Q: What does LDA on PBEsol geometries give for randomly placed Zn atoms on Cu sites in Cu (Fm-3m) (12.0 per 100 lattice sites)?
A: The density of states at the Fermi level is 0.29 states/(eV atom).

Q: What does RPBE on rescaled r2SCAN geometries give for a free-standing 0.75 nm diameter [10-10] nanowire of Al3 Pt2 (P-3m1) (20 atoms per repeat, as Al12Pt8) (remark: partly reconstructed from the ideal cut; a lower structure may have been missed)?
A: The smeared DOS at E_F (Fermi level inside the gap) is 0.289 states/(eV atom).

Task: estimate the DFT-r2SCAN result for a free-standing 0.2 nm thick (11-20) film of Al3 Ni2 (P-3m1) (1 atomic layer).
Answer: density of states at the Fermi level 0.814 states/(eV atom)